Computed values

[HSE06 on r²SCAN geometries] amorphous InGaZnO4, O atom (neighbours Ga at 1.87 Å (which has 4 O), In at 2.16 Å (5 O), In at 2.21 Å (5 O), In at 2.36 Å (5 O); 2.32 Å from the defect) at interstitial H (charge -1; as H on metal; nearest metals In at 2.1 Å, In at 2.1 Å, Zn at 2.7 Å, Ga at 2.7 Å and In at 2.7 Å) (remark: such values missed their lab check; a learned potential made the glass; usually not the lowest form at this charge): ¹⁷O quadrupolar coupling constant C_Q = 2.13 MHz, η_Q = 0.41